Simulation summary

gaseous Sn(SH)4, name: tetrakis(sulfanyl)tin by G0W0@ωB97X-D3(BJ)//ωB97X-D3(BJ) (remark: not checked against measurements) => EB of occupied level 8 (numbered from the HOMO, degenerate levels grouped) 16.4 eV, EB of occupied level 9 (numbered from the HOMO, degenerate levels grouped) 22.5 eV, EB of occupied level 10 (numbered from the HOMO, degenerate levels grouped) 23.4 eV
reaction of the F⁻ anion with Ge(OGeH3)2(OH)–OGeH3 (model compound for GeO2) that cleaves the Ge–O linkage in water, 3 further explicit waters, etchant at 1 mol/L, associative path by PBE0-D3(BJ)/SMD//B3LYP-D4 (remark: this method missed its lab check; the change with temperature is unreliable) => base-10 logarithm of the per-bond Eyring rate in s⁻¹ at 80 °C and an etchant concentration of 1 mol L⁻¹ -0.3
P-3m1 HfS2 doped with 6.2×10^20 cm^-3 Cl on S sites (2.08% substitution), bulk layered crystal, periodic array of neutral dopants, at the undoped r2SCAN+rVV10 lattice, no spin-orbit coupling by TASK on r²SCAN+rVV10 geometries (remark: the same calculation in HSE06 missed its lab check) => calculated Eg(charged) − Eg(neutral) for the undoped host with as many extra electrons in jellium 0.003 eV, optical effective mass for the same electron doping modelled by a uniform neutralising background instead of dopants 0.704 m0, unscreened ħω_p (undoped host, same electron count, jellium background) 1.10 eV
amorphous SiO2 on amorphous InGaZnO4, O atom (bonded to 2 Ga at 1.85 to 1.86 Å and 1 Zn at 2.14 Å; 3.2 Å from the defect's centre; 3.5 Å into the amorphous InGaZnO4 from the interface) at an O vacancy with added S (charge 0; 0.7 Å into the amorphous InGaZnO4 from the interface) in a stack by HSE06 ΔSCF (remark: atoms' shifts narrowly missed their lab check; one small model of the interface) => XPS binding-energy shift of O 1s from the same atom's defect-free value -0.08 eV